At the PW6B95-D3(BJ)//ωB97X-D3(BJ) level, the gas-phase reaction between Nb(CH3O)5 and atomic Cl yielding Nb(CH3O)4(HCHO) and HCl by abstraction (remark: the same calculation in ωB97M-V missed its lab check on transition metals' reaction enthalpies) shows an enthalpy of reaction at 298 K of -50.4 kJ/mol.
According to PBEsol, the band of the torsion of OH bonded to Si (one mode per cell) at the reacting site before the step Hf-O-H* + HfCl4 → Hf-O-HfCl3* + HCl (earlier: HfCl4 binds at O-H and loses Cl as HCl, then H2O replaces the grafted group's Cl with OH, releasing HCl (three times)) on hydroxylated α-cristobalite SiO2(101) (single silanols, 4.9 OH/nm²) (1.6 nm² per periodic cell) (remark: not checked against measurements) has an out-of-plane IR intensity per cell of 13 km/mol.